Simulation summary

La3PAs2 (space group No. 71) / SevenNet-l3i5 (machine-learned potential) / lowest zone-centre optic mode frequency (negative when imaginary) 78.13 cm^-1
Pd2GdSi (space group No. 62) / DFT (PBEsol) / lowest zone-centre optic mode frequency (negative when imaginary) 53.82 cm^-1
HfZrCoSi2 (space group I-4m2) / DFT (PBEsol) / lowest zone-centre optic mode frequency (negative when imaginary) 77.19 cm^-1
NiRh4 (space group No. 87) / PET-OMat-S (machine-learned potential) / lowest zone-centre optic mode frequency (negative when imaginary) 159.1 cm^-1
In3Al2As3Sb2 (space group Imm2) / PET-MAD-S 1.6+D3(BJ) (machine-learned potential) / lowest zone-centre optic mode frequency (negative when imaginary) 40.50 cm^-1
Al5W2 (space group No. 127) / DFT (PBEsol) / lowest zone-centre optic mode frequency (negative when imaginary) 67.77 cm^-1
Y8C4Bi (space group No. 12) / PET-OMat-S (machine-learned potential) / lowest zone-centre optic mode frequency (negative when imaginary) 46.02 cm^-1
RhTeS2 (space group No. 166) / SevenNet-l3i5 (machine-learned potential) / lowest zone-centre optic mode frequency (negative when imaginary) 38.94 cm^-1
La4Pd2Ag5 (space group P2/m) / DFT (PBEsol) / lowest zone-centre optic mode frequency (negative when imaginary) 36.12 cm^-1
AlZn5Ag4 (space group No. 123) / PET-MAD-S 1.6 (machine-learned potential) / lowest zone-centre optic mode frequency (negative when imaginary) 29.66 cm^-1
Ti2RuNiGe2 (space group Pmn21) / DFT (PBEsol) / lowest zone-centre optic mode frequency (negative when imaginary) 92.94 cm^-1
Ba3NF3 (space group No. 11) / PET-MAD-S 1.6 (machine-learned potential) / lowest zone-centre optic mode frequency (negative when imaginary) 43.93 cm^-1